First-principles data

Task: estimate the PBEsol result for the band of the bend of OH bonded to Si (mixed with the Si-O stretch of OH bonded to Si; one mode per cell) at the reacting site before the step O-Hf(C5H5)(NMe2)(OH)* + H2O → O-Hf(C5H5)(OH)2* + HNMe2 (earlier: HfCp(NMe2)3 binds at O-H and loses NMe2 as HNMe2, then H2O replaces the grafted group's NMe2 with OH, releasing HNMe2) on alpha-cristobalite SiO2 (101) surface carrying 4.9 × 10¹⁴ single silanols/cm² (1.6 nm² cell) (remark: not checked against measurements; rough, from few k-points).
Answer: total in-plane IR intensity per cell (both components added) 200 km/mol